| compound | symmetry | experiment | theory | remark | result |
|---|---|---|---|---|---|
| Sr2Pb4I11Br | No. 6 | - | DD-r²SCANH+SOC | - | calculated band gap 2.7 eV |
| Rh3Zn | Imm2 | - | r2SCAN | - | volume 14 Å³/atom |
| ScIr2Cd | No. 225 | - | PET-OMat-S (machine-learned potential) | without LO-TO splitting | top optical phonon 216 cm-1 |
| TiNi4Al5 | P4/mmm | - | optB88-vdW | doubtful: it includes the strain energy of another functional's geometry | energy of formation -0.6 eV/atom |
| CoAgNi4Al8 | No. 10 | - | r2SCAN | - | density 5.436 g/cm³; mean distance to the nearest neighbour 2.415 Å; lattice constant a 6.950 Å; lattice constant b 4.071 Å; lattice constant c 7.094 Å; β of the conventional cell 110.0 ° |
| FeNiAu2 | No. 99 | - | PBEsol | - | volume 14 Å³/atom |
| AgAuS | No. 15 | AgAuS (petrovskaite): density = 9.44 g/cm³ (X-ray density) | r²SCAN+D3(BJ) | - | density 8.453 g/cm³; mean distance to the nearest neighbour 2.395 Å; lattice constant a 10.18 Å; lattice constant b 8.123 Å; lattice constant c 8.070 Å; β of the conventional cell 127.5 ° |
| VW | Cmmm | - | PBEsol | - | volume 14 Å³/atom |